Formula  Symmetry  Functional  Result
ScZrPtGa  Amm2  r²SCAN  perceptual lightness L* 78; CIELAB a* (+ red, − green) -2; CIE b* 6; CIELAB chroma 7
TlMgNpBr6  P-31c  r²SCAN+rVV10  total magnetic moment per atom 0.4 μB per atom
Sr2YPdO6  P21/c  r²SCAN  plasma frequency 1.13 eV; rms Fermi velocity ⟨v_F²⟩^(1/2) 1.12 ×10⁵ m/s; resistivity–mean free path product (ρλ) 46.3 ×10⁻¹⁶ Ω m²; smallest principal plasma frequency 1.07 eV; ωp,max 1.20 eV; product of bulk resistivity and mean free path (ρ0λ) along the optimal axis 43.0 ×10⁻¹⁶ Ω m²
PdGaSb  P42/mmc  r²SCAN  number of electrons in occupied 4d states per Pd atom 9.3; barycentre of the filled part of the Pd 4d band referenced to the Fermi energy -3.94 eV; number of electrons in occupied 4s states per Ga atom 1.3; barycentre of the filled part of the Ga 4s band referenced to the Fermi energy -6.10 eV; number of electrons in occupied 4p states per Ga atom 1.9; barycentre of the filled part of the Ga 4p band referenced to the Fermi energy -3.84 eV
FeRuIr2  P4/mmm  r²SCAN with spin–orbit coupling  magnetocrystalline anisotropy constant -5.22 MJ/m³; magnetocrystalline energy -1.8 meV per magnetic atom
Sc4Sb2TeSe  P2/m  r²SCAN  imaginary dielectric function ε2 (interband only) at 3 eV 10; imaginary dielectric function ε2 (interband only) at 5 eV 8.0
ZrNi2Pt  I-4m2  r²SCAN  imaginary dielectric function ε2 (interband only) at 3 eV 16; imaginary dielectric function ε2 (interband only) at 5 eV 10
CdI2-type silicon disulfide  -  HSE  computed minimum direct energy gap 2.85 eV; computed Eg (with SOC) 2.21 eV
FeInCr2O8  C2/m  r²SCAN+U  bulk modulus B0 88 GPa
CsNaNiH6  P312  r²SCAN shifted to the HSE06 gap  static index of refraction (electronic only) 1.71; ε∞ 2.92; optical constant n at 589 nm 1.75; zero-frequency electronic birefringence Δn(0) 0.030; birefringence Δn at 589 nm 0.034; Vd 22
Ti7TaC8  Fm-3m  r²SCAN  elastic tensor component C11 553 GPa; elastic tensor component C12 133 GPa; elastic tensor component C44 204 GPa
Cs2LiMnS4  Fddd  r²SCAN+rVV10  Mn–S nearest-neighbor distance 2.11 angstrom; Li–S nearest-neighbor distance 2.37 angstrom; Cs–S nearest-neighbor distance 3.47 angstrom